Simulation summary

alpha-Al2O3 (R-3c, No. 167), Ga_Al-H_i complex, N↑ − N↓ equivalent to 1 μB at q = -2 and 0 μB at q = -3, higher-lying local minimum at q = -2; r²SCAN (remark: it has rearranged away from the named sites; the pair isn't bound at some charges; such energies were too low in their lab check); vertical photoionization energy (electron release from charge -3) 2.46 eV; vertical emission energy if radiative (hole capture at charge -3) 4.69 eV
monoclinic HfO2, La_Hf-Cu_i complex, M_tot = 1 μ_B at q = -1, M_tot = 0 μ_B at q = -2; r²SCAN (remark: one charge is never the lowest (negative U); such energies were too low in their lab check); vertical photoionization energy (electron release from charge -2) 1.56 eV
cubic Y2O3, Fe_Y center, 6-fold O-coordinated Y site, mean distance 2.28 Å, total magnetic moment 3 μB for q = +2 and 4 μB for q = +1; HISS (remark: the host also self-traps holes; such values missed their lab check); vertical photoionization energy (hole release from charge +2) 2.10 eV
rutile TiO2 (P42/mnm), vacancy of Ti, net spin 0 μB at charge -2 and 1 μB at charge -3, in a metastable form at charge -3; DD-r2SCAN (remark: one charge is never the lowest (negative U); depends on the cell's size; such values missed their lab check); vertical photoionization energy (electron release from charge -3) 1.34 eV